{"compound": "PdSiSe₃", "space_group": "C2/m", "system": "+2% uniaxial strain parallel to [100]", "method": "HSE", "calculated smallest direct gap [eV]": 2.142}
{"compound": "TiPd₇", "space_group": "P6̄m2", "method": "MS-B86bl", "volume [Å³/atom]": 14.8}
{"compound": "In₄SnSe₈", "space_group": "R3m", "method": "PET-OMAD-S (machine-learned potential)", "shear modulus (Hill average) [GPa]": 9.50, "Young's modulus (Hill average) [GPa]": 26.54, "elastic constant C11 [GPa]": 68.23, "elastic constant C12 [GPa]": 32.86, "elastic constant C13 [GPa]": 26.23, "elastic constant C33 [GPa]": 77.26}
{"compound": "SrGeBr₆", "space_group": "Fm3̄m", "method": "HSE", "calculated band gap [eV]": 1.35}
{"compound": "fcc wolfram", "method": "rSCAN", "density of states within about 0.2 eV of the Fermi level [states/eV per atom]": 1.286, "mean Fermi velocity [10⁵ m/s]": 4.652}
{"compound": "Ge2Sn7C3", "space_group": "Cm", "method": "r2SCAN+rVV10", "remark": "doubtful: it includes the strain energy of another functional's geometry", "formation energy [eV/atom]": 0.58}
{"compound": "ordered Cd₂Mg₀.₅Hg₀.₅BeTe₄", "space_group": "Imm2", "method": "r²SCAN", "electron effective mass [m_e]": 0.13}
{"compound": "cadmium silicon diphosphide chalcopyrite", "system": "ε = -2.4% along [110], all other strain components zero", "method": "WC", "calculated band gap [eV]": 1.25, "lab value": "unstrained CdSiP2 (chalcopyrite, I-42d): band gap 2.2 eV (298 K)"}
{"compound": "Zr4Ru8SnGe3", "space_group": "Pm-3m", "method": "PET-OMat-S (machine-learned potential)", "shear modulus (Hill average) [GPa]": 97.12, "Young's modulus (Hill average) [GPa]": 250.6, "elastic constant C11 [GPa]": 347.7, "elastic constant C12 [GPa]": 124.7, "elastic constant C44 [GPa]": 88.55, "Poisson's ratio (Hill average)": 0.290}
{"compound": "AuSn₄InSb₄", "space_group": "P2", "method": "OFR2", "remark": "doubtful: it includes the strain energy of another functional's geometry", "formation energy [eV/atom]": 0.09}
{"compound": "LuGaO₃", "space_group": "Pm3̄m", "method": "WC", "volume [Å³/atom]": 11.1}
{"compound": "Ta₂SnS₄Se₂", "space_group": "P3m1", "system": "(0001) in-plane biaxial strain of -1.2%", "method": "rev-vdW-DF2", "volume [Å³/atom]": 21.2}